DFT results

With HSE06 on r²SCAN geometries, we obtain for Ga-site Si in the core of the 90° Ga-core Shockley partial in cubic gallium monophosphide (GaP) (space group No. 216) (Burgers vector 1/6⟨112⟩, line along ⟨110⟩, glide plane (111), core structure: glide set, with the double-period reconstruction, one defect per 15.4 Å of line) (remark: not checked against measurements) a lowest-formation-energy charge state in the dislocation core, EF at midgap of 1 e and a stable q (bulk site, EF − EV = Eg/2) of 1 e.

Calculations on a K atom occupying an Al lattice site in corundum (aluminium oxide) (charge -2, K relaxed off the site) with r²SCAN + T-matrix (remark: not checked against measurements; the defect's scattering is probably a little low; a charged defect's resonance can depend on the cell's size) yield a lowest-lying phonon scattering resonance frequency, phase-shift derived, sharp or broad of 4.6 THz.

Calculations on B bound to the C vacancy in hexagonal tungsten monocarbide (WC) (space group No. 187) (B next to 6 W and 2 C, including the vacancy's formation, B taken from B2H6 with release of H2, removed C referred to the pure element) with r²SCAN+rVV10 on rescaled r²SCAN geometries (remark: not checked against measurements) yield an energy of solution ΔE_sol (ZPE not included) of 0.85 eV and a solution energy including r2SCAN zero-point energy of 0.54 eV.

Calculations on a bilayer of HfSSe (S-Hf-Se from the bottom) on HfSSe (Se-Hf-S from the bottom) in AcB CaB stacking (sites lettered from the bottom, anions in capitals) with rev-vdW-DF2 (remark: not checked against measurements) yield a change in electrostatic potential from the bottom vacuum to the top vacuum of -24.1 mV, a rigid-layer shear (C) mode frequency of 12.2 cm^-1, an out-of-plane rigid-layer mode frequency of 29.0 cm^-1 and a change in average atomic-site electrostatic potential from the bottom layer to the top layer of -17.9 mV.

Calculations on interstitial H near the interface of nitrided SiO2 on the polar faces of 4H-SiC (4.7 Å into the 4H-SiC from interface 2, the C face, (000-1), of 4H-SiC against nitrided SiO2, bonded to 1 C at charge +1, bonded to 4 Si at charge -1) with DFT-HSE06 (remark: one site in one model) yield a total spin magnetisation in charge state +1 of 0.00 μB, a H–C bond length, the shortest bond of the H atom, in charge state +1 of 1.112 Å and an IAO partial charge on H (charge state +1) of 0.26 e.

With LAK on r²SCAN geometries, we obtain for an O atom (bonded to 3 In; 3.91 Å from the defect) at an O vacancy holding one H (charge +1; as H on metal; the missing O was bonded to 3 In; nearest metals In at 2.1 Å, In at 2.2 Å, In at 2.3 Å, In at 3.1 Å and In at 3.2 Å) in amorphous In2O3 (remark: such values missed their lab check; a learned potential made the glass) a C_Q(¹⁷O) of 5.71 MHz.

With harmonic transition-state theory on RPBE//rev-vdW-DF2, we obtain for the reaction Co(Me-amd)2* → Co(CH3NC(CH3)NCH2)(Me-amd)* + H* on Co/Si-terminated CoSi(100) precovered with 6.4 Cl per nm² (1.56 nm² cell, Me-amd: N,N'-dimethylacetamidinate) (remark: the barrier may be far too high, as the path may not begin at the reactant's lowest pose; the surface itself rearranges; the layer rearranges into a higher form than its reference, and a lower one may exist; the barrier may be too low, as DFT didn't follow the whole path; may be too fast, as any rise to the separated fragments isn't counted) a log10 of the probability of reaction per impinging gas molecule at 300 °C, provided the layer does not block it of -34.3.

With DFT-HSE06, we obtain for F on O's site next to Nb on Hf's site in monoclinic HfO2 (space group P21/c) (charge -1, spin 1/2, on the O site with 3 Hf at a mean 2.08 Å, about C1 symmetry, nucleus: O with 3 Hf at 2.12 to 2.20 Å and 1 Nb at 2.28 Å, 2.28 Å from the atom with the most spin) (remark: this charge is never the stable one) a ¹⁷O principal hyperfine coupling constant (smallest in magnitude) of -4.59 MHz, a principal component of A(¹⁷O) with the second-largest magnitude of 4.78 MHz, a largest-magnitude principal value of the ¹⁷O hyperfine tensor of 6.78 MHz and a core contribution to the ¹⁷O Fermi contact term of 1.75 MHz.

Calculations on the gas-phase silylation CuI + SiH2Cl2 → Cu(SiHCl2) + HI with r²SCAN-D4//ωB97X-D3(BJ) (remark: not checked against measurements) yield an enthalpy of reaction at 298 K of 86.3 kJ/mol.

With DFT-r2SCAN, we obtain for an O atom (bonded to 2 In, 1 Ga and 1 Zn; 3.52 Å from the defect) at interstitial H (charge -1; as a hydroxyl; nearest metals Ga at 2.4 Å, Ga at 2.5 Å, In at 2.6 Å, Ga at 2.8 Å and In at 3.2 Å) in amorphous In-Ga-Zn-O (In:Ga:Zn = 2:3:1) (remark: not checked against measurements; a learned potential made the glass; the structure isn't a minimum in HSE06; metals trap two of the electrons, and in HSE06 such forms are almost never as stable as charge +1; without the cell's charged background, about 0.2 eV higher per unit of positive charge; with the core hole its sign may differ) an initial-state O 1s core-level binding energy shift relative to the O average in the defect-free film of 0.43 eV and an initial-state O 1s core-level binding energy shift relative to the same atom in the defect-free structure of 0.19 eV.

With DFT-r2SCAN, we obtain for an O atom (bonded to 1 In and 3 Zn; 2.62 Å from the defect) at interstitial H (charge -1; as H on metal; nearest metals In at 1.8 Å, Zn at 1.8 Å, Zn at 2.8 Å, Zn at 2.9 Å and Zn at 3.0 Å) in amorphous In-Zn-O with In:Zn = 1:5 (remark: not checked against measurements; a learned potential made the glass; usually not the lowest form at this charge; without the cell's charged background, about 0.2 eV higher per unit of positive charge; with the core hole its sign may differ) an initial-state O 1s core-level binding energy shift relative to the O average in the defect-free film of -0.51 eV and an initial-state O 1s core-level binding energy shift relative to the same atom in the defect-free structure of -0.48 eV.

Calculations on a bilayer of GaSe-type GaInS2 (S-In-Ga-S from the bottom) on SnS2 in AbC AbbA stacking (sites lettered from the bottom, anions in capitals, strained to a common lattice) with rev-vdW-DF2 with spin-orbit coupling (remark: not checked against measurements) yield a valence band edge Ev relative to the upper vacuum level (at fractional position 0.28 along the line from Γ to K) of -6.238 eV, a wavefunction weight on layer 1 from the bottom at the valence band edge Ev of 20 %, a wavefunction weight on layer 2 from the bottom at the valence band edge Ev of 80 %, an E_CBM(M) − E_vac (top side) of -5.105 eV, a CBM weight on layer 1 from the bottom of 96 % and a CBM weight on layer 2 from the bottom of 4 %.

Calculations on Mo substituting for Ti at the coincidence interface of C54 TiSi2(001) with Si-terminated 3C-SiC(111) (one solute atom per 0.59 nm², matched at 3:7 surface cells, rotated by 10.7°, SiC strained by 1.6% and 1%, with a the shortest axis and c the longest) with DFT-r2SCAN (remark: not checked against measurements; an idealized interface, with no sites tried inside the SiC) yield a segregation energy at the most stable site, relative to a substitutional site in bulk TiSi2 (negative = favorable segregation) of 0.07 eV.

Calculations on interstitially incorporated Mg in amorphous SrTiO3 (Fermi level at mid-gap) with r²SCAN+rVV10 on r²SCAN geometries (remark: not checked against measurements; a learned potential made the glass) yield a thermodynamically stable charge state of 2 e.

With r²SCAN molecular dynamics, we obtain for a primary knock-on antimony atom in cubic gallium(III) antimonide (GaSb) (space group No. 216) (bonded to 4 Ga, 144-atom cell at 0 K, kicked along [0.75 0.4 1], 54° from pointing at a bonded neighbour, on a line that passes 1.4 Å from the Sb atom 4.1 Å ahead, one trajectory after a recoil of 13.1 eV) a ΔE_pot at 7.68 fs (relative to the pristine crystal) of 0.47 eV, a ΔE_pot at 10.19 fs (relative to the pristine crystal) of 0.77 eV, a ΔE_pot at 15.32 fs (relative to the pristine crystal) of 1.48 eV, a ΔE_pot at 23.34 fs (relative to the pristine crystal) of 2.46 eV, a ΔE_pot at 34.66 fs (relative to the pristine crystal) of 3.26 eV and a ΔE_pot at 53.19 fs (relative to the pristine crystal) of 5.47 eV.

Calculations on the exchange reaction MoH2Cl2(g) + SiH4(g) → MoH3Cl(g) + SiH3Cl(g) with r²SCAN-D4//ωB97X-D3(BJ) (remark: not checked against measurements) yield an enthalpy of reaction at 298 K of 68.4 kJ/mol.